Simulation summary

* monoclinic disodium trisilicate (Na$_{2}$Si$_{3}$O$_{7}$) (C2/c): r²SCAN density 3.31 g/cm³, energy above competing phases 62 meV/atom, cohesive energy 5.74 eV/atom
* orthorhombic sodium vanadium nitride NaVN$_{2}$ (Pna2$_{1}$): r²SCAN volume 13.5 Å³ per atom
* TiCoNi2 (P63/mmc): r²SCAN with spin-orbit coupling in second variation anisotropy constant K in r2SCAN 0.22 MJ/m³, anisotropy energy per magnetic atom in r2SCAN 0.063 meV, orbital moment of the most magnetic atom in r2SCAN 0.039 μB
* perovskite LuGaO$_{3}$: DD-RSH-CAM with spin-orbit coupling computed band gap 6.84 eV
* orthorhombic H2 Mg1 O4 V1 (P2$_{1}$2$_{1}$2): HSE06 computed band gap 2.28 eV
* Ca2Mn2O5 (Pbam): r²SCAN energy of formation -2.65 eV per atom
* Rb7Ni2F11 (I4/mmm): r²SCAN+U volume 18.3 Å³ per atom
* RbAuSeS (Pmc21): r²SCAN+rVV10 shear modulus 15 GPa, Young's modulus 38 GPa
* triclinic cerium lutetium neptunium oxide CeLuNp$_{2}$O$_{6}$ (P1): r²SCAN volume 14.9 Å³ per atom
* tetragonal P1 Si2 U7 (I4mm): r²SCAN volume 20.4 Å³ per atom
* orthorhombic lithium cadmium silicide Li$_{2}$CdSi (Pmma): r²SCAN density 4.00 g/cm³, cohesive energy 2.41 eV/atom, states at Fermi level 0.15 per eV per atom
* Rb2ScInBr6 (Fm-3m): the RPA on the volume (on PBEsol's orbitals) volume by the RPA 37.25 Å³ per atom